DFT results

According to r2SCAN+rVV10, the reaction Te-O + H2O → Te-OH + H-O of one molecule with one Te-O bond in amorphous phase of TeO$_2$ (in the transition-state structure for one 2.13 Å bond of the attacked TeO4 unit, selected for a low-energy TS, the leaving O bridging 2 Te at an angle of 112°) (remark: a learned potential made the glass; a higher saddle may lie on the way) has a Bader charge on the attacked Te atom of 2.30 e, a leaving O Bader charge of -1.20 e, a QTAIM charge of the molecule's O atom of -1.25 e and an atoms-in-molecules (AIM) net charge of the transferred hydrogen of 0.65 e.